DFT results

| Crystal | Symmetry | Method | Electric field gradient (EFG) Vzz at rhodium nuclei [×10²¹ V/m²] | Electric field gradient asymmetry η at the rhodium nucleus |
|---|---|---|---|---|
| RhTi₅S₁₀ | P1̄ | r2SCAN meta-GGA | -1.45 | 0.95 |